In₂NSb (Cm, #8), -3.6% uniaxial strain along [100] by PET-MAD-S 1.6 (machine-learned potential) → cell volume per atom 23.0 A^3/atom
Ga₂AlAs₃ (Imm2, #44), +1.6% uniaxial strain along [010] by SevenNet-0 (machine-learned potential) → cell volume per atom 23.9 A^3/atom